Computed values

Calculations on NaAgPuBr₆ [#163] with r²SCAN+rVV10 yield a μ_Pu of 4.07 μB and a μ_Br of -0.04 μB.